Ti2PdSi2 (space group C2/m, no. 12), neutral point defect V_Ti (site 1 of 2), 30-atom cell
functional: r2SCAN meta-GGA
mean outward displacement of first-shell atoms from the defect site: -0.088 Å
largest displacement of a host atom: 0.117 Å

CsCaInBr6 (space group P312, no. 149)
functional: DFT (PBEsol)
cell volume per atom: 39.8 Å³/atom

Nb7Ru (space group I4/mmm, no. 139), (1 0 0) face, 11.4 Å film
functional: r2SCAN meta-GGA
mean distance to the closest neighbouring atom: 2.743 Å
z_max − z_min of the slab's atomic positions: 9.184 Å
shortest nearest-neighbor distance: 2.605 Å

SrMgH4 (space group Cmc21, no. 36), point defect Sc_Sr, 1 in 8
functional: HSE06 hybrid DFT
calculated maximum gap around the Fermi energy: 2.585 eV
calculated occupied-unoccupied gap: 0.898 eV
total spin magnetic moment of the cell: 1 μB
max. atomic spin moment m_s: 0.462 μB

Ta2WAl (space group P4/mmm), Ge substituting for Al, 1 in 8
functional: vdW-DF3-opt1
ΔE_sub: 0.11 eV

Ti2Ta (space group P6/mmm)
functional: PET-MAD-S 1.6 (machine-learned potential)
cell volume per atom: 17.4 Å³/atom

Zr2TiS4Se2 (space group Cm), sheet, 2 layers
functional: PET-OMat-S+D3(BJ) (machine-learned potential)
cleavage energy: 0.46 J/m2

Nb3Si2 (space group P4/mbm), Ga substituting for Nb (4-fold site), 1 in 18
functional: AM05
DOS within ~0.4 eV of E_F: 0.521 states/eV per atom

Ti5Mo3N4 (space group Pmm2, no. 25)
functional: HSE06 hybrid DFT
DOS within ~0.4 eV of E_F: 0.421 states/eV per atom

Cu2HgSiTe2S2 (space group Fmm2)
functional: SCAN
remark: doubtful: it includes the strain energy of another functional's geometry
enthalpy of formation: -0.28 eV atom⁻¹

hexagonal yttrium indate (space group P63cm, no. 185), point defect Mo_In, 1 in 6
functional: TASK
total spin magnetic moment of the cell: 1 μB
max. atomic spin moment m_s: 0.869 μB

SnZrS3 (space group Pnma, no. 62), (0 1 0) face, 5.5 Å film
functional: DFT-LDA
E_vac − E_CBM: 4.42 eV

Zr2TiIn (space group P4/mmm, no. 123), neutral point defect V_In, 32-atom cell, from the pure elements
functional: HSE06 hybrid DFT
remark: doubtful: it includes the strain energy of another functional's geometry
E_f: 3.80 eV

ikunolite (Bi4S3) (space group R-3m, no. 166), neutral point defect Bi_i, 28-atom cell, Bi-rich
functional: rVV10
E_f: 1.79 eV

CdZn2Se2Te (space group P3m1, no. 156), (11-20) face, 6.3 Å film
functional: HSE06 hybrid DFT
E_vac − E_CBM: 3.53 eV

B19 MoRh (space group Pmma), (100) surface, 13.1 Å film
functional: HSE03
WF: 4.59 eV

B19 VPt, (0 0 1) face, 9.5 Å film
functional: HSE06 hybrid DFT
DOS within ~0.2 eV of E_F: 0.795 states/eV per atom

CoNi3 (space group R-3m, no. 166), (10-10) face, 6.4 Å film
functional: r2SCAN meta-GGA
DOS within ~0.2 eV of E_F: 1.060 states/eV per atom
spin polarization near the Fermi level: -72.52 %
max. atomic spin moment m_s: 2.087 μB

Cd4Zn2STe5 (space group Cm, no. 8), point defect Se_Te (site 1 of 5), 1 in 15
functional: PET-OMAD-S+D3(BJ) (machine-learned potential)
ΔE_sub: -0.51 eV

ordered ZnS0.25Te0.75 (space group P-43m, no. 215)
functional: HSE06 hybrid DFT
crystallographic density D_x: 5.294 g/cm^3
mean distance to the closest neighbouring atom: 2.502 Å
a-axis lattice constant: 5.964 Å
mean separation ⟨d⟩ between zinc and its 4 closest neighbors: 2.586 Å

Hf2NiCu3Al2 (space group P3m1, no. 156), (11-20) face, 8.3 Å film
functional: HSE06 hybrid DFT
WF: 4.52 eV

SrHfIr2Al (space group I-4m2, no. 119), point defect Zr_Hf, 1 in 5
functional: PET-MAD-S 1.6 (machine-learned potential)
ΔE_sub: 0.03 eV

wolframite-type ScTaO4 (space group P2/c), Re substituting for Ta, 1 in 4
functional: mTASK
total spin magnetic moment of the cell: 2 μB

Heusler MnCo2Si (space group Fm-3m, no. 225), point defect Nb_Si, 1 in 8
functional: HSE06 hybrid DFT
ΔE_sub: 1.07 eV